Simulation summary

Formula & Symmetry & Method & Electron-phonon coupling constant λ (r2SCAN) \\
\hline
Lu$_2$Ir$_3$Si$_5$ & Ibam & linear response in r2SCAN & 0.55 \\